At the rev-vdW-DF2 level, Ru(CO)(ads) → Ru(ads) + CO(ads) on Ru(10-11) shows a Ru-C distance in the transition state (breaking bond) of 2.91 Å, a magnitude of the transition state's imaginary frequency (rigid slab) of 76 cm-1, a net Bader charge on the adsorbate in the transition state of -0.31 e and a zero-point correction to the forward barrier of 0.01 eV.
According to rev-vdW-DF2, the reaction Ru(tmm)(CO)2* → Ru(tmm)(CO)* + CO* on Al-terminated RuAl(100) (tmm: trimethylenemethane) (remark: the barrier may be far too high, as the path may not begin at the reactant's lowest pose) has a Ru-C distance in the transition state (breaking bond) of 2.77 Å, a magnitude of the transition state's imaginary frequency (rigid slab) of 69 cm-1, a net Bader charge on the adsorbate in the transition state of -3.08 e and a zero-point correction to the forward barrier of -0.02 eV.